Calculated properties

monoclinic Be$_{2}$B$_{2}$O$_{5}$ (P2$_{1}$, no. 4)
functional: r2SCAN meta-GGA
calculated smallest direct band-gap energy E$_{g}$,dir: 9.23 eV

hexagonal Ti$_{2}$BS (P6$_{3}$/mmc, no. 194), no spin
functional: DFT (PBE)
mean atomic volume: 13 Å³/atom